{"compound": "single fluorine adatom supported on monolayer PtSe2 in the 1T phase", "method": "HSE06//r2SCAN+rVV10", "remark": "the same calculation in r2SCAN+rVV10 missed its lab check on barriers; may depend on the cell and k-mesh", "activation energy for adatom hopping along the easiest direction [eV]": 0.612}
{"compound": "α-cristobalite SiO2(101) with 4.9 single silanols per nm²", "system": "O atom (in C5H14OSbSiTe; bonded to C and Sb; accepting an H bond from O) of the adsorbed product of the step O-Sb(OEt)2* + Te(SiMe3)2 → O-Sb(OEt)(Te(SiMe3))* + SiMe3(OEt) (earlier: Sb(OEt)3 binds at O-H and loses OEt as EtOH), coverage 0.61 per nm²", "method": "r2SCAN ΔSCF on r2SCAN+rVV10 geometries", "remark": "its lab check passed, but had no case like this; the product may have lower forms; less sure, as electrons probably drifted into a level that the hole pulls down", "O 1s binding energy (referenced to the vacuum level of the adsorbate-free surface, calibrated to one measured line) [eV]": 537.15, "oxygen 1s core-electron binding energy shift (ΔCEBE) from the same level in the substrate [eV]": -0.82, "O 1s final-state shift vs. the substrate line [eV]": -0.89}
{"compound": "gas-phase protolysis Rh(EtCp)(chd) + CH3OH → Rh(CH3O)(chd) + EtCpH", "system": "EtCpH: 1-ethylcyclopentadiene, chd: 1,3-cyclohexadiene", "method": "PW6B95-D3(BJ)//ωB97X-D3(BJ)", "remark": "the same calculation in ωB97M-V missed its lab check on transition metals' reaction enthalpies", "298 K reaction enthalpy [kJ/mol]": 177.5}
{"compound": "amorphous In-Ga-Zn oxide (In:Ga:Zn = 2:1:3)", "system": "O atom (of a hydroxyl; neighbours In at 2.20 Å (which has 5 O), Zn at 2.26 Å (5 O), In at 2.40 Å (6 O); H at 1.005 Å; 1.0 Å from the defect) at interstitial H (charge +1; as a hydroxyl; nearest metals In at 2.5 Å, In at 2.6 Å, Ga at 2.6 Å, Zn at 2.7 Å and In at 2.7 Å)", "method": "LAK with a full core hole on r2SCAN geometries", "remark": "such values missed their lab check; a learned potential made the glass", "E_onset(with defect) − E_onset(without defect) for the same atom's O K-edge absorption [eV]": 1.96, "O K-edge XAS centroid shift vs. the same atom in the defect-free structure [eV]": 1.08}
{"compound": "N dangling bond + H, backed by two Si, near the interface of Si3N4 on polar Al0.25Ga0.75N faces", "system": "amorphous Si3N4 on Al0.25Ga0.75N(000-1) (N face), interface no. 2, 3.4 Å from the interface into the Si3N4", "method": "r2SCAN", "remark": "one site in one model; a lower structure may be missing; a form with H as a separate proton is probably lower; not checked against measurements", "binding energy of H relative to an interstitial H 5.7 Å into the amorphous Si3N4, EF at the valence-band maximum of Al0.25Ga0.75N (positive = bound) [eV]": 0.24}
{"compound": "rearranged form of bare β-Si3N4(0001)", "system": "one impact of a neutral 35 eV Ar atom, incident along the normal, aimed at a point 0.1 Å from the highest Si atom, on a line that passes 0.10 Å from Si 0.6 Å below the top and 1.66 Å from N at the top, slab at 0 K, at the moment of the greatest force on the projectile", "method": "PBEsol on r2SCAN geometries", "remark": "not checked against measurements; one trajectory, not a mean", "relative potential energy (reference: substrate at rest, projectile far from the surface) [eV]": 19.00}
{"compound": "parallel bilayer of MoSi2N4 sliding from AbBcBbA BcCaCcB to AbBcBbA CaAbAaC stacking", "system": "out-of-plane pressure of 8 GPa, stacking labeled bottom to top, anions in uppercase", "method": "r2SCAN+rVV10", "remark": "not checked against measurements", "2D elastic coefficient C11 for an individual layer [N/m]": 579.1, "2D elastic coefficient C12 for an individual layer [N/m]": 167.3}
{"compound": "reaction of surface-bound MoBr4 with one hydrogen adatom that leaves MoBr3 and HBr adsorbed on the Mo/N-terminated (001) face of beta-phase Mo2N", "method": "r2SCAN+rVV10//rev-vdW-DF2", "remark": "the same calculation in rev-vdW-DF2 missed its lab check; may include the slab's own magnetism; the program warned about an electronic state; close to its periodic image, so may depend on the cell's size; a much lower path may exist; the path's real top is probably higher; probably too high; only an estimate, as no saddle converged; a reactant or product has no intact minimum", "ETS − EIS, with the reactants adsorbed separately as the initial state [eV]": 3.09}
{"compound": "the aqueous cleavage of the Ge-O bond of GeF3-OGe(OH)3 (a cluster model of GeO2) by HF with H3O⁺", "system": "3 further explicit waters, etchant at 1 mol/L, its parts already together, associative path", "method": "ωB97M-V/C-PCM//B3LYP-D4", "remark": "this method missed its lab check", "Gibbs free energy of association of the separated reactants into the reactant complex at 25 °C [kJ/mol]": 48.5}
{"compound": "dissociation of adsorbed RhCl(PF3)2 into adsorbed Rh(PF3)2 and Cl on Si-precovered Rh(211) (4.5 Si atoms per nm²)", "system": "slab cell with a surface area of 1.78 nm²", "method": "rev-vdW-DF2", "remark": "this method missed its lab check on clean surfaces' barriers; a bond is so stretched that an adsorbate may be little more than its pieces; it may split as it lands; the barrier may be far too high, as the path may not begin at the reactant's lowest pose; the barrier may be far too high, as the top wasn't joined to the reactant; no saddle, as the path falls straight to the products", "ΔE_max of the proposed path vs. adsorbed reactant [eV]": 0.28}
{"compound": "O3≡Si• dangling bond near the SiO2/Si(001) interface", "system": "3.1 Å into the amorphous SiO2 from interface 1, total charge 0, reaction: Si-H → bare Si + H on a nearby anion", "method": "r2SCAN", "remark": "one path at one site in one model; the same calculation in HSE06 missed its lab check", "forward barrier height [eV]": 3.57, "barrier height for the reverse reaction [eV]": 0.96, "energy of the final state relative to the initial state [eV]": 2.60}
{"compound": "intermediate of the gas-phase silylation Ta(N(CH3)2)5 + SiH2Cl2 → Ta(N(CH3)2)4(SiHCl2) + HN(CH3)2", "system": "singlet spin state, no reacting bonds other than Ta–N (old) and H–N (new)", "method": "ωB97X-D3(BJ)", "r(Ta–N) of the scissile bond [angstrom]": 2.37, "Mayer bond order (MBO) of the Ta–N bond cleaved during the reaction": 0.39, "r(H–Si) of the scissile bond [angstrom]": 2.40, "Mayer bond order (MBO) of the H–Si bond cleaved during the reaction": 0.19, "r_Ta–Si (bond formed during the reaction) [angstrom]": 4.32, "MBO of the Ta–Si bond that forms in the reaction": 0.00}